DFT results

| Crystal | Space group | System | Functional | Remark | Result |
|---|---|---|---|---|---|
| ferroelectric LiTaO3 | R3c | Au on Li's site | HSE | a further charge may be stable | highest thermodynamically stable charge state 4 e; lowest thermodynamically stable charge state 0.00 e |
| Pt(CO) adsorbed on Si-terminated PtSi(011) (axes b < a < c) precovered with 15.8 Si per nm² | - | 1.58 nm² cell | RPBE//rev-vdW-DF2 | the same calculation in rev-vdW-DF2 missed its lab check on clean surfaces; the surface itself rearranges; the search may have missed a lower arrangement of the layer | formation energy ΔEf with respect to solid platinum and gaseous CH4, H2O and H2 0.37 eV; coverage-induced change in adsorption energy from the clean surface (positive if weaker) -0.70 eV |
| clean Ag(111) | - | ordered monolayer of the phosphonic acid C6H2F5O3P (R-PO(OH)2 → RPO3H* + ½ H2, R = pentafluorophenyl), grafting density 2.78 molecules/nm², 1 per simulation cell | BEEF-vdW on rev-vdW-DF2 geometries | not checked against measurements | ΔE_rxn per molecule (vs uncoated surface + gas, negative if favourable) -1.08 eV; work function of the surface without the monolayer 4.65 eV |
| bare m-HfO2(001) surface | - | Mo atom (in F4Mo; bonded to 4 F, and to 2 O of the surface) of reacted MoF6 (split into F4Mo (on Hf and O) and 2 × F (on Hf)), adsorbate coverage of 0.95 per nm² | HSE06 ΔSCF on r2SCAN+rVV10 geometries | not checked against measurements; the surface is metastable, as it has a lower form; other products may be lower; less sure, as electrons probably drifted into a level that the hole pulls down; less sure for a transition metal in a compound | shift in Mo 3d5/2 core ionisation energy relative to molybdenum attached to 6 F in MoF6 gas -3.70 eV |